Calculated properties

At the PBEsol level, a (010)-oriented surface of MgBeSe2 (space group Cm) (5.8 Å film) shows a surface energy per unit area of 0.5 J/m2. At the r2SCAN-L level, a (110)-oriented surface of RuNi4Ga5 (space group P4/mmm) (4.2 Å film) (remark: doubtful: it includes the strain energy of another functional's geometry) shows a surface energy per unit area of 1.2 J/m2. At the CHGNet 0.3.0 (machine-learned potential) level, a (010)-oriented surface of Sr2CoReO6 (space group P21/c) (5.5 Å film) (remark: not the ground state) shows a surface energy per unit area of 0.6 J/m2. According to PBEsol, a (11-20)-oriented surface of KO3Br (space group R3m) (11.9 Å film) has a surface energy per unit area of 0.2 J/m2. According to HSE06, a (11-20)-oriented surface of Ag2Cu2In (space group R-3m) (10.1 Å film) (remark: doubtful: it includes the strain energy of another functional's geometry) has a surface energy per unit area of 0.5 J/m2. At the PBEsol level, a (100)-oriented surface of Y2Rh2Au (space group P4/mbm) (7.1 Å film) shows a surface energy per unit area of 1.6 J/m2. At the r2SCAN+SOC level, a (100)-oriented surface of Rh3BSn (space group I4/mcm) (5.7 Å film) (remark: doubtful: it includes the strain energy of another functional's geometry) shows a surface energy per unit area of 1.7 J/m2. At the SevenNet-l3i5 (machine-learned potential) level, a (11-20)-oriented surface of LaMnSbO6 (space group P312) (5.1 Å film) shows a surface energy per unit area of 0.9 J/m2. At the r2SCAN level, a (10-10)-oriented surface of TiPdAl (space group P63/mmc) (7.7 Å film) shows a surface energy per unit area of 2.0 J/m2. At the r2SCAN level, the (001) surface of TaCuGe (space group Pnma) (14.7 Å film) shows a surface energy per unit area of 2.0 J/m2. At the MACE-MPA-0 (machine-learned potential) level, a (010)-oriented surface of Ba2SrReO6 (space group C2/m) (8.9 Å film) shows a surface energy per unit area of 0.8 J/m2. According to MACE-MPA-0 (machine-learned potential), a (010)-oriented surface of CoTi2S4 (space group C2/m) (5.0 Å film) has a surface energy per unit area of 0.8 J/m2. According to r2SCAN+SOC, a (110)-oriented surface of Ta2MnFe (space group Fm-3m) (4.3 Å film) has a surface energy per unit area of 2.6 J/m2. According to rVV10, a (110)-oriented surface of NbRuRhAl (space group P4mm) (8.5 Å film) (remark: doubtful: it includes the strain energy of another functional's geometry) has a surface energy per unit area of 2.2 J/m2. At the r2SCAN level, a (11-20)-oriented surface of hexagonal CsVCl3 (space group P63/mmc) (7.2 Å film) (remark: not the ground state) shows a surface energy per unit area of 0.2 J/m2. According to r2SCAN+SOC, a (010)-oriented surface of GaAlNSb (space group Cc) (11.2 Å film) (remark: doubtful: it includes the strain energy of another functional's geometry) has a surface energy per unit area of 0.6 J/m2. According to PET-OMAD-S (machine-learned potential), the (100) surface of Pd5Au2Te (space group I4/mmm) (6.1 Å film) has a surface energy per unit area of 1.3 J/m2. At the HSE06 level, a (311)-oriented surface of Cu3Au-type Ni3In (6.7 Å film) (remark: doubtful: it includes the strain energy of another functional's geometry) shows a surface energy per unit area of 1.3 J/m2. At the r2SCAN level, a (100)-oriented surface of ordered Mg0.5Zn0.5O (space group P-4m2) (8.1 Å film) shows a surface energy per unit area of 1.3 J/m2. According to PET-OMat-S+D3(BJ) (machine-learned potential), a (110)-oriented surface of K3BAs2 (space group C2/c) (6.3 Å film) has a surface energy per unit area of 0.3 J/m2. According to PET-MAD-S 1.6 (machine-learned potential), a (11-20)-oriented surface of HfTi2SiC4 (space group P3m1) (6.7 Å film) has a surface energy per unit area of 2.0 J/m2. At the PBEsol level, the (010) surface of Cs2SnHg2Te4 (space group C2/m) (9.4 Å film) shows a surface energy per unit area of 0.2 J/m2. According to PBEsol, a (11-20)-oriented surface of ScSe (space group P-6m2) (5.4 Å film) has a surface energy per unit area of 1.0 J/m2. According to PBEsol+SOC, the (001) surface of UWC2 (space group Pnma) (11.0 Å film) (remark: doubtful: it includes the strain energy of another functional's geometry) has a surface energy per unit area of 3.4 J/m2. According to r2SCAN, a (100)-oriented surface of TaWMo (space group Fmm2) (4.8 Å film) has a surface energy per unit area of 3.7 J/m2. At the HSE06 level, a (10-10)-oriented surface of MAX-phase Ti2AlN (5.1 Å film) (remark: doubtful: it includes the strain energy of another functional's geometry) shows a surface energy per unit area of 2.5 J/m2. At the LDA level, a (010)-oriented surface of Ga4N2PAs (space group Cm) (8.8 Å film) (remark: doubtful: it includes the strain energy of another functional's geometry) shows a surface energy per unit area of 0.4 J/m2. At the SOGGA level, the (010) surface of Ca3Al2Ge4 (space group C2/m) (8.2 Å film) (remark: doubtful: it includes the strain energy of another functional's geometry) shows a surface energy per unit area of 1.1 J/m2. At the PET-OMAD-S (machine-learned potential) level, a (100)-oriented surface of ZrAgAl (space group I4mm) (10.6 Å film) shows a surface energy per unit area of 1.8 J/m2. At the PBEsol level, a (11-20)-oriented surface of CaZn (space group R-3m) (6.5 Å film) shows a surface energy per unit area of 0.8 J/m2. At the r2SCAN level, a (100)-oriented surface of EuFCl (space group P4/nmm) (8.0 Å film) shows a surface energy per unit area of 0.6 J/m2. According to PBEsol, a (100)-oriented surface of NaAcPb2S4 (space group I4/mmm) (11.8 Å film) has a surface energy per unit area of 0.3 J/m2.